Calculated properties

Nb-doped Ni Σ5(100) twist grain boundary by VASP (PBEsol) → boundary energy 0.880 J/m², segregation energy -0.709 eV per solute, embrittling potency -0.437 eV per solute, segregation energy of the least bound solute -0.709 eV
Sr2DyCu3O6 (space group P4/mmm) by r2SCAN (remark: 4f moments left out) → largest atomic moment 0.50 μB, magnetisation 0.00 T, lead of parallel spins over the best other order -65 meV per magnetic atom
Sr2TiSiO6 (space group Fm-3m) by r2SCAN → net magnetic moment 0.00 μB per atom
magnesium orthotellurate (space group R-3) by r2SCAN → calculated least direct gap 4.25 eV
Cu–Zr alloy (Zr content: 0.11%, crystallite size: 120 nm, grain boundary type: Σ5(100) twist) by PBE activation and segregation energies in a Korhonen-type stress, solute and void model → log10 of the lifetime in hours 3.51
Th3Sb (space group Pm-3m) by PBE → volume 29.7 Å³ per atom
LaPd2In(331) surface (space group Fm-3m) by PBE → surface energy 0.80 J/m²
lanthanum aluminum germanide(105) surface (space group I4_1md) by PBE → surface energy 0.93 J/m²
K3W2Co4As6 (space group C2/m) by r2SCAN → volume 20.6 Å³ per atom
GdCrGe3 (space group P6_3/mmc) by r2SCAN → largest atomic moment 7.04 μB, magnetisation 0.00 T, size of the spin polarisation at Fermi level 0.0 %, lead of parallel spins over the best other order -33 meV per magnetic atom
20 µm of 2H-GaN, doped to 4e15 cm⁻³ by PBEsol → energy above the binaries 0.0 meV per atom
GaAs doped to 10^18.5 cm⁻³ with carbon and heat-treated at 500 °C following growth at 700 °C in 10^−2 bar of hydrogen with the anion chemical potential a fraction 0.2 of the way from the anion-poor to the anion-rich limit by VASP (PBEsol) → log10 of the holes per cm³ 18.50, acceptor level 0.0202 eV, log10 of the compensating charge per cm³ 12.87, supersaturation 1.02 eV
LiCaPtBi (space group F-43m) by r2SCAN → formation energy -0.73 eV per atom
ZrGa2Al (space group P4/mmm) by r2SCAN → density 6.29 g/cm³, energy above competing phases 75 meV/atom, cohesive energy 4.22 eV/atom, states at Fermi level 0.40 per eV per atom
ScPS (space group Pnma) by r2SCAN → formation energy -1.51 eV per atom
gate stack of 2 nm HfO2 on 1.6 nm SiO2 with isolated Zr dopants in the HfO2 and an interface dipole of +0.3 V by HSE06 trap levels in multiphonon rate equations with Poisson's equation → log10 of the threshold drift in mV -0.677